Calculated properties

With HSE06, we obtain for V_O + N near the interface of m-HfO2(001) on amorphous SiO2 (at a depth of 5.9 Å in monoclinic HfO2 from interface 1) (remark: one site in one model) a total spin magnetisation in charge state 0 of 1 Bohr magnetons, a length of the shortest bond formed by the N atom, with Hf, charge state 0 of 2.105 Å, an atomic charge of N in the intrinsic atomic orbital basis, charge state 0 of -0.65 e and a peak single-atom spin from Hirshfeld population analysis, on N, in the 0 charge state of 0.72 Bohr magnetons.
Calculations on interstitial O near SiO2 on the (0001) and (000-1) faces of 4H-SiC (7.2 Å from interface 1 into the 4H-SiC, Si-face (0001) 4H-SiC in contact with SiO2, 1×C + 2×Si bonds for Q = +2, 4×Si bonds for Q = -2) with HSE06 (remark: one site in one model) yield a total spin magnetisation in charge state -2 of 0.00 Bohr magnetons, a length of the shortest bond formed by the O atom, with Si, charge state -2 of 1.773 Å and an atomic charge of O in the intrinsic atomic orbital basis, charge state -2 of -0.90 e.